{"formula": "extra H atom at an interstitial site near the amorphous ZrO2/amorphous Al2O3 interface", "case": "1.9 Å into the amorphous ZrO2 from interface 2, bonded to 1 O at charge +1, bonded to 2 Zr at charge -1", "xc": "HISS", "remark": "one site in one model; the same calculation in HSE06 missed its lab check", "Fermi level above the amorphous ZrO2 VBM at which charge states +1 and -1 have equal formation energy [eV]": 4.56}
{"formula": "O vacancy near the amorphous ZrO2/amorphous SiO2 interface", "case": "5.7 Å into the amorphous ZrO2 from interface 2, at a site bonded to 3 Zr", "xc": "r2SCAN", "remark": "one site in one model; the glass itself may hold the carrier; the same calculation in HSE06 missed its lab check", "Fermi level above the amorphous ZrO2 VBM at which charge states 0 and -1 have equal formation energy [eV]": 3.81, "Fermi level above the amorphous ZrO2 VBM at which charge states -1 and -2 have equal formation energy [eV]": 3.96}